Computed values

Ce2Y15Ta5Tc2O42 in P1 by DFT (r2SCAN) → enthalpy of formation -3.53 eV/atom
monoclinic HfMoCo2Si2 in P2_1/m by r2SCAN+rVV10 → enthalpy of formation -0.64 eV/atom
rhombohedral Gd2VO2Se2 in R-3m by DFT (r2SCAN) → enthalpy of formation -2.69 eV/atom
NbMoSi4 in P4/mmm by r2SCAN+rVV10 → enthalpy of formation -0.47 eV/atom
tetragonal CsScIr5Ge2 in P4/mmm by DFT (r2SCAN) → enthalpy of formation -0.32 eV/atom
tetragonal TiSn4Ge3O12 in I-42d by DFT (r2SCAN) → enthalpy of formation -1.74 eV/atom
monoclinic CsGaTeS in C2/m by DFT (r2SCAN) → enthalpy of formation -1.06 eV/atom
monoclinic RbPt2IrSe6 in C2/m by r2SCAN+rVV10 → enthalpy of formation -0.55 eV/atom
Ca3Hf2O7 in Cmc21 by DFT (r2SCAN) → enthalpy of formation -3.56 eV/atom
vaterite LuBO3 in C2/c by r2SCAN0 → enthalpy of formation -3.41 eV/atom
rhombohedral Zr3B4C in R-3m by DFT (r2SCAN) → enthalpy of formation -1.02 eV/atom
trigonal Cd2Pd(BF4)2F6 in P-3 by r2SCAN+rVV10 → enthalpy of formation -2.50 eV/atom
PbBe3ScAlO7 in Cmc21 by DFT (r2SCAN) → enthalpy of formation -2.91 eV/atom
orthorhombic NbPtAl in Cmcm by DFT (r2SCAN) → enthalpy of formation -0.82 eV/atom
rhombohedral Sr4VO6 in R-3c by DFT (r2SCAN) → enthalpy of formation -2.96 eV/atom
orthorhombic LaNiGe2 in Cmcm by DFT (r2SCAN) → enthalpy of formation -0.81 eV/atom
monoclinic TaWSe4 in P2/m by r2SCAN+D4 → enthalpy of formation -0.62 eV/atom
Al7Ge13Si4Te8 in P3m1 by optB86b-vdW → enthalpy of formation -0.10 eV/atom
orthorhombic LiMg2Al9Sb8Te4 in I222 by r2SCAN+rVV10 → enthalpy of formation -0.42 eV/atom
Os3As2S4 in P21/c by DFT (r2SCAN) → enthalpy of formation -0.35 eV/atom
trigonal Ni2Ga2Ge in P-3m1 by DFT (r2SCAN) → enthalpy of formation -0.30 eV/atom
InTaO4 in Cmmm by DFT (LDA) → enthalpy of formation -2.62 eV/atom
tetragonal CaLa4Te4 in I4/m by DFT (r2SCAN) → enthalpy of formation -1.54 eV/atom
Hg3Cd2Be5Te10 in I-42d by r2SCAN+rVV10 → enthalpy of formation -0.37 eV/atom
Hg3ZnF4 in P21/c by r2SCAN+rVV10 → enthalpy of formation -1.65 eV/atom
tetragonal TmAl2Ge2 in P4/nmm by DFT (r2SCAN) → enthalpy of formation -0.18 eV/atom
Ti2C in I41/amd by DFT (r2SCAN) → enthalpy of formation -0.70 eV/atom
cubic Ta24Os5Ir3 in Im-3 by DFT (r2SCAN) → enthalpy of formation -0.44 eV/atom
tetragonal BeMoO4 in I-4 by DFT (r2SCAN) → enthalpy of formation -2.36 eV/atom
orthorhombic BaZnAs2 in Pnma by r2SCAN+rVV10 → enthalpy of formation -0.88 eV/atom
monoclinic CaZn2MnN16H32Cl8 in P2/m by r2SCAN+rVV10 → enthalpy of formation -0.55 eV/atom
rhombohedral BaYO2 in R-3m by r2SCAN+rVV10 → enthalpy of formation -3.11 eV/atom